DFT results

1. Ir5Rh4 (001) surface in I4/mmm, 7.6 Å thick film: r2SCAN calculated band gap 0.00 eV
2. Mg2SeI2 in R-3m, nanosheet, 2-layer: MACE-MPA-0+D3(BJ) (machine-learned potential) cleaving energy 0.24 J m-2
3. CrGeO4 in I4_1md, neutral germanium-on-chromium antisite, calculated in a cell of 36 atoms: r2SCAN density of electronic states g(E) within roughly 0.4 eV on either side of the Fermi level 0.146 states/eV per atom, spin polarization near EF 98.81 %, total magnetization of the cell 10 μB, maximum spin magnetic moment on a single atom 1.912 μB
4. CeH2P2O6 in P-3m1, nanosheet, 3-layer: HSE06+D3 valence band maximum below the vacuum level 7.81 eV
5. BaGeAs2O8 in C2/m, neutral germanium interstitial, 36-atom supercell, elemental reference states: r2SCAN defect formation energy 1.68 eV
6. Hf2Ta3Sb4 in Cm: HSE06 (remark: doubtful: it includes the strain energy of another functional's geometry) enthalpy of formation -0.32 eV per atom
7. TiNi2Al (110) surface in Fm-3m, 6.2 Å thick film: PBEsol density of electronic states g(E) within roughly 0.2 eV on either side of the Fermi level 0.632 states/eV per atom
8. V5Mo7 in C2/m: r2SCAN+SOC density of electronic states g(E) within roughly 0.4 eV on either side of the Fermi level 0.680 states/eV per atom